First-principles data

The reaction [C2H3O2]* + CoCp(CO)2 → [C2H3O2]Co(C5H5)(CO)* + CO (CoCp(CO)2 = dicarbonyl(cyclopentadienyl)cobalt) at a full inhibitor layer of acetic acid (bound by AcOH + OH* → C2H3O2* + H2O; 3.4 per nm²), less one molecule per cell, on amorphous SiO2 film surface with an areal OH density of 4.1/nm² (supercell area 1.45 nm², p_gas = 10 Pa) was studied in transition-state theory on optB88-vdW//r2SCAN+rVV10 (remark: not checked against measurements; an unconfirmed saddle; one patch of a glass that a learned potential made; the slab has a lower form; with estimated vibrations), where its Arrhenius activation energy of the reaction from the adsorbed state (250 °C) equals 1.79 eV, its log10 of the rate constant of the reaction from the adsorbed state in s⁻¹ (250 °C) equals -4.4, its log10 of the reverse rate constant in s⁻¹ (250 °C) equals 9.1 and its log10 of the reaction probability per collision (250 °C) equals -14.9.
Within transition-state theory on r2SCAN+rVV10, the reaction Hf(MeCp)2Me(OMe) → C14H19HfO* + H* (by C-H scission; Hf(MeCp)2Me(OMe) = methoxo(methyl)bis(methylcyclopentadienyl)hafnium) at a full inhibitor layer of butanethiol (bound by BuSH → C4H9S* + ½ H2; 6.1 per nm²), less one molecule per cell, on clean tungsten (110) surface (supercell area 1.48 nm², p_gas = 10 Pa) (remark: not checked against measurements; an unconfirmed saddle; the reference layer relaxed to a lower form; with estimated vibrations) is found to have a Arrhenius activation energy of the reaction from the adsorbed state (250 °C) of 1.99 eV, a log10 of the prefactor of the reaction from the adsorbed state in s⁻¹ (250 °C) of 10.7, a log10 of the rate constant of the reaction from the adsorbed state in s⁻¹ (250 °C) of -8.5, a log10 of the reverse rate constant in s⁻¹ (250 °C) of 8.1 and a log10 of the reaction probability per collision (250 °C) of -21.4.